formula	space group	functional	bulk modulus K [GPa]	experiment
MoSb	P-6m2	GGA-PBE	141	-
Ti₃HfCN₃	R3m	PET-MAD-S 1.6 (machine-learned potential)	235	-
B1 CdSe	-	SevenNet-l3i5 (machine-learned potential)	65	bulk modulus = 74 GPa (6-coordinate, high-pressure phase)
CaCu₂S₂	I4/mmm	AM05	83	-